Ag on Zn's site next to Na on Zn's site in wurtzite ZnO (P63mc) (charge -1, Cs symmetry) was studied in r2SCAN, where its average distance between the defect Na atom and 4 neighboring O atoms equals 2.190 Å and its total magnetic moment (spin contribution) equals 1 μ_B.